clean (0001) facet of Ru, reaction Ru(tmm)(CO)3 → C7H5O3Ru* + H* (by C-H scission; Ru(tmm)(CO)3 = tricarbonyl(trimethylenemethane)ruthenium) at a full inhibitor layer of 1-octanethiol (bound by OctSH → C8H17S* + ½ H2; 5.7 per nm²), less one molecule per cell,, 1.57 nm² supercell; rev-vdW-DF2//r²SCAN+rVV10 (remark: not checked against measurements; a higher saddle may lie on the way; the inhibitors move aside, over an unknown barrier; the reference layer relaxed to a lower form; the top may be a constrained point on the way into the layer); transition-state energy (relative to the separated reactants): 1.27 eV; shift of the transition-state energy by the inhibitor (inhibited less uninhibited surface, each at its best site): 4.31 eV
bare W(110), reaction MoCp2H2 → C10H11Mo* + H* (by C-H scission; MoCp2H2 = bis(cyclopentadienyl)dihydridomolybdenum) at a full inhibitor layer of butanethiol (bound by BuSH → C4H9S* + ½ H2; 6.1 per nm²), 1.48 nm² cell; rev-vdW-DF2//r²SCAN+rVV10 (remark: not checked against measurements; from a constrained structure, not a true saddle); transition-state energy (relative to the separated reactants): 5.95 eV; activation barrier (from the adsorbed state): 6.27 eV
amorphous HfO₂ with 6.7 OH/nm², reaction [C6H6N]* + InMe3 → Me* + [C6H6N]InMe2 (InMe3 = trimethylindium) at a full inhibitor layer of aniline (bound by aniline + OH* → C6H6N* + H2O; 4.2 per nm²), 1.19 nm² supercell; optB88-vdW//r²SCAN+rVV10 (remark: not checked against measurements; one patch of a glass that a learned potential made); transition-state energy (relative to the separated reactants): 0.99 eV; activation barrier (from the adsorbed state): 1.73 eV; reaction energy (from the separated reactants to the adsorbed products): -0.21 eV; reaction energy (from the separated reactants to the separated products): 0.91 eV
pristine (100) surface of TiN, reaction MoCl5 → MoCl5* (between the inhibitors) at a full inhibitor layer of 1,2-ethanedithiol (bound by ethanedithiol → C2H5S2* + ½ H2; 3.4 per nm²), 1.78 nm² supercell; rev-vdW-DF2//r²SCAN+rVV10 (remark: not checked against measurements; the inhibitors move aside, over an unknown barrier; the reference layer relaxed to a lower form; the top may be a constrained point on the way into the layer); transition-state energy (relative to the separated reactants): -1.04 eV